First-principles data

Co2AlSiGe (Cm, no. 8) was studied in RPA@r2SCAN, where its enthalpy of mixing ΔH_mix from the P-3m1 end members Co2AlSi2 and Co2AlGe2 equals 4.368 meV atom⁻¹.